Simulation summary

compound, space group, case, functional, remark, result
free-standing (100) film of 5 cation layers cut from body-centred tetragonal (P42/mnm) GaN, -, "Miller indices referred to a 5.5 × 5.5 × 3.2 Å cell, clean surface", one-shot HSE06 on r2SCAN+rVV10 orbitals and geometries, not checked against measurements; the k-mesh can miss a band edge, ionization energy averaged over both surfaces 6.38 eV; E_ea averaged over the two sides 3.28 eV; calculated bandgap (counting any surface states) 3.10 eV
gas-phase dissociative ionization e⁻ + GaMe2(O2CH) → GaMe2 + O2CH⁺ (rearranged) + 2 e⁻, -, -, r2SCAN-D4//ωB97X-D3(BJ), not checked against measurements, reaction threshold energy from thermochemistry at 0 K 12.58 eV
interstitial O in amorphous In-Ga oxide (In:Ga = 1:1), -, "at a site where it rests at charge 0 as a peroxide ion, with O bonded to Ga at 1.97 Å, In at 2.23 Å, In at 2.53 Å, and O bonded to Ga at 1.85 Å, In at 2.34 Å", r2SCAN meta-GGA, "a learned potential made the glass; not checked against measurements, and a related check on crystals missed; a single hole may be bound too weakly; one site in one model", (−/0) defect level below the bottom of the conduction band 0.76 eV; (2−/−) defect level below the bottom of the conduction band 1.41 eV; (−/0) defect level above the top of the valence band 0.81 eV; (2−/−) defect level above the top of the valence band 0.16 eV
layered hexagonal (held flat) Al0.67Sc0.33N with Ca on 18.8% of the cation sites and compensating vacancies on 6.25% of the N sites, -, "stress-free, one quasi-random Al23Sc16Ca9N45 cell", HSE06 on r2SCAN+rVV10 geometries, not checked against measurements, ΔE vs. wurtzite (B4) 54.6 meV per formula unit
"TiCl4 adsorbed on fluorinated MgO(111), with 13.1 bridging F per nm²", -, associative (non-dissociative) adsorption at 1.09 nm⁻², r2SCAN+rVV10, -, deformation energy of the substrate 0.00 eV; E_def(adsorbate) 0.00 eV; interaction energy of the deformed adsorbate and surface -0.35 eV; change in nonlocal dispersion energy on adsorption -0.27 eV; zero-point energy change upon adsorption (ΔZPE) 0.01 eV; highest harmonic vibrational frequency of the adsorbate 505 1/cm
a free-standing (101) film of 8 cation layers cut from polar orthorhombic (Pca21) ZrO2, -, "polar axis c, 1×2 cell, with 3 × (OH⁻ added on the positive face and H⁺ added on the negative face) per 74 Å² cell", r2SCAN+rVV10, not checked against measurements; includes the effect of the field from its faces' net charge, "excess stress per surface in the direction of the 5.06 Å cell edge (positive values tensile) 1.27 N/m; surface excess stress per side of the slab, at right angles to the 5.06 Å cell axis (negative if compressive) 5.77 N/m; abs. excess shear stress (per face, along the 5.06 Å cell axis) 0.48 N/m"
amorphous SiO2 with an areal OH density of 4.1 groups/nm², -, "reaction O-H* + Si2Cl6 → O-Si(SiCl3)Cl2* + HCl (first ligand exchange; SiCl3 = trichlorosilyl), surface cell area 1.45 nm²", transition-state theory on ωB97M-V//r2SCAN+rVV10 with a CCSD(T) cluster correction, r2SCAN+rVV10 missed its lab check on barriers; one patch of a glass that a learned potential made, log10 of the reaction rate per free site in s⁻¹ from the gas at 1 Torr and 100 °C -3.2; log10 of the reaction rate per free site in s⁻¹ from the gas at 1 Torr and 200 °C -2.7; log10 of the reaction rate per free site in s⁻¹ from the gas at 1 Torr and 300 °C -2.3; log10 of the reaction rate per free site in s⁻¹ from the gas at 1 Torr and 400 °C -2.1; log10 of the rate constant in s⁻¹ from the adsorbed state at 100 °C -1.1; log10 of the rate constant in s⁻¹ from the adsorbed state at 200 °C 1.6
amorphous InGaZnO4 of low density (5.24 g/cm³), -, "Ga atom (neighbours O at 1.82, 1.84, 1.87 and 1.89 Å; nearest metal Zn at 3.11 Å), defect-free, quenched sample 7", r2SCAN ΔSCF, not checked against measurements; a learned potential made the glass, Ga 2p XPS binding energy shift vs. the mean over Ga atoms in the defect-free film 0.08 eV
diamond (C), -, S(C), r2SCAN meta-GGA, -, sulfur Bader net charge at a total defect charge of +2 0.53 e; sulfur Bader net charge at a total defect charge of +1 0.61 e; sulfur Bader net charge at a total defect charge of 0 0.69 e; sulfur Bader net charge at a total defect charge of -1 0.60 e
wurtzite OZn, -, "Sn(Zn), charge +1, spin 1/2, about C3v symmetry, nucleus: O with 4 Zn at 1.95 to 1.97 Å, 4.99 Å from the atom with the most spin, mean of 3 alike", r2SCAN on HSE06 geometries, probably depends on the cell's size, ¹⁷O quadrupolar coupling constant C_Q -0.19 MHz; local spin population from Voronoi analysis 0.007 electrons
"layered hexagonal phase of GaN containing magnesium at 25% and titanium at 25% of the cation sites, constrained to stay flat", -, "fully relaxed, single Ga24Mg12Ti12N48 SQS", DFT-LDA, not checked against measurements, cell length a 3.396 Å; cell length c 4.377 Å
rutile (O2Ti), -, "v(O), charge +1, spin 1/2, about Cs symmetry, nucleus: O with 3 Ti at 1.87 to 2.05 Å, 2.05 Å from the atom with the most spin", HSE06 hybrid DFT, the defect's images may have set the spin's place; its structure isn't quite that of the measured centre, spin-up minus spin-down p occupation in the atom's PAW sphere -0.008 electrons
thermal atomic layer deposition of IrAl from IrCl(CO)3 followed by Al(C2H5)3 on the mixed Al/Ir-terminated IrAl(110) surface, -, "doses: 10 Pa for 2 s then 100 Pa for 10 s, with 5 s purges", a mean-field microkinetic model on r2SCAN+rVV10//rev-vdW-DF2 (worse than guessing on published processes), "this model missed its lab check; growth from the precursor alone may be false; the model has no sink for the precursor's carbon, so any that stays limits growth; saturation is unsure, as dense layers rebuild the surface; unlimited, CVD-like growth from an endless supply of gas, off the film's composition, with solid C favoured", net Al GPC at 400 °C 13 atoms/nm²; net Ir GPC at 400 °C 25 atoms/nm²
SiHOH adsorbed on Si-terminated Mo3Si(110), -, -, rev-vdW-DF2, "some starts fell apart, so it may be short-lived", total net Bader charge summed over the adsorbate atoms -0.16 e; ΔΦ (after minus before adsorption) at one adsorbate per 1.35 nm² -0.18 eV; highest harmonic wavenumber of the adsorbate 3710 1/cm
amorphous oxide of Ga and Zn in the atomic ratio 5:1, -, "Ga atom (bonded to 4 O; 3.01 Å from the defect) at an O vacancy holding one H (charge -1; as H on metal; the missing O was bonded to 2 Ga and 2 Zn; nearest metals Ga at 1.4 Å, Ga at 1.7 Å, Ga at 2.1 Å, Ga at 3.0 Å and Ga at 3.6 Å)", r2SCAN meta-GGA, "such values missed their lab check; a learned potential made the glass; metals trap two of the electrons, and in HSE06 such forms are almost never as stable as charge +1", ⁷¹Ga quadrupole coupling constant (C_Q) -11.7 MHz; η (EFG) 0.62
reaction RhCp(CO)2(g) + 5 (CH3)2NNH2(g) → Rh(s) + 5 CH3NCH2(g) + 5 HCN(g) + 2 CO(g) + 15/2 H2(g), -, -, ωB97M-V with measured sublimation enthalpies, this method missed its lab check, reaction enthalpy at 298 K 6.60 eV
silicon-doped wurtzite Al0.67Sc0.33N (12.5% of the cation sites) with 4.17% compensating cation vacancies, -, "single-domain, fully relaxed Al24Sc16Si6N48 supercell, one special quasi-random structure", DFT-LDA, not checked against measurements, "piezoelectric coefficient e33 2.41 C/m2; piezoelectric coefficient e31 -0.55 C/m2; piezoelectric coefficient e15 -0.30 C/m2; substrate-clamped piezoelectric coefficient (e31,f) -2.00 C/m2"
beta-Ga2O3, C2/m, "Fe migration by the interstitial mechanism, path: the lowest for long-range travel along one line, charge +2", r2SCAN meta-GGA, a rival form or path lies close; the supercell may bias an open shell's anisotropy; not checked against measurements, "slope of migration energy vs. tensile biaxial strain in the (001) plane -10 meV/%; change in migration barrier per unit tensile strain, uniaxial stress along [100] -68 meV/%"
"bare NiSi(010), in the setting Pnma, whose b is the shortest axis", -, "surface Si atom (bonded to 4 Ni and Si, and to O of the adsorbate; level with the adsorbate-free surface's top heavy atom) beside intact adsorbed MeOH, coverage 0.89 per nm²", RPBE ΔSCF on r2SCAN+rVV10 geometries, "its lab check passed, but had no case like this; the thin slab distorts; the surface is metastable, as it has a lower form", Si 2p3/2 XPS peak position on a Fermi-referenced binding-energy scale calibrated with one measured line 100.08 eV; silicon 2p3/2 core-electron binding energy shift (ΔCEBE) from the same level in the substrate 0.41 eV
SiH2Cl(ads) → SiHCl(ads) + H(ads) on the Ir(111) surface, -, -, RPBE//rev-vdW-DF2, the saddle is mainly another motion than the bond's breaking, forward activation barrier from the adsorbed reactant 0.09 eV
NiP2Zr, "P4/nmm, tetragonal", crystal structure from r2SCAN, r2SCAN + Boltzmann transport with a constant mean free path, not checked against measurements, "[ρ(B) − ρ(0)]/ρ(0) (orbital, B ⊥ J, mean of three axes, Bλ = 100 T nm) 2.8 %; [ρ(B) − ρ(0)]/ρ(0) (orbital, B ⊥ J, mean of three axes, Bλ = 1000 T nm) 76 %; ordinary (orbital) longitudinal magnetoresistance averaged over three axes at a field–mean-free-path product of 100 T nm 1.7 %; ordinary (orbital) longitudinal magnetoresistance averaged over three axes at a field–mean-free-path product of 1000 T nm 21 %"
amorphous oxide of In and Zn in the atomic ratio 1:1, -, "O atom (of a hydroxyl; neighbours In at 2.12 Å (which has 5 O), In at 2.16 Å (5 O), Zn at 2.46 Å (5 O); H at 1.040 Å; 1.04 Å from the defect) at interstitial H (charge +1; as a hydroxyl; nearest metals Zn at 2.4 Å, In at 2.5 Å, Zn at 2.6 Å, In at 2.7 Å and Zn at 2.7 Å), 1 eV broadening applied, energy calibrant: measured ZnO peak", r2SCAN with half a core hole, such values missed their lab check; a learned potential made the glass; includes a lasting rearrangement of the glass, "oxygen K-edge XAS onset (0.25 Mb cross-section threshold) 532.12 eV; E_centroid (O K-edge XAS, 528–548 eV) 540.04 eV; position of the 1st of 4 absorption peaks at the O K edge 533.6 eV; O K-edge XAS peak position (peak 2 of 4) 537.5 eV; photon energy at the 3rd of 4 O K-edge absorption maxima 541.4 eV; 4th peak energy in O K-XANES (of 4 peaks) 545.8 eV"
uncovered (111) face of aluminum, -, "surface Al atom (bonded to 9 Al, and to N of the adsorbate; 0.3 Å above the adsorbate-free surface's top heavy atom) beside intact adsorbed aniline, at a coverage of 0.91/nm²", PBEsol ΔSCF on r2SCAN+rVV10 geometries, "its lab check passed, but had no case like this", Al 2p3/2 XPS peak position on a Fermi-referenced binding-energy scale calibrated with one measured line 73.08 eV; aluminum 2p3/2 core-electron binding energy shift (ΔCEBE) from the same level in the substrate 0.43 eV
NiCl2 (10-14) with one NiCl2 unit added, -, "reaction Ni* + pyridine(g) → Ni(py)* (py = pyridine) at the added Ni atom (originally bonded to 4 Cl), surface unit cell of 1.44 nm²", ωB97M-V//r2SCAN+rVV10, not checked against measurements, ΔE of ligand uptake -2.09 eV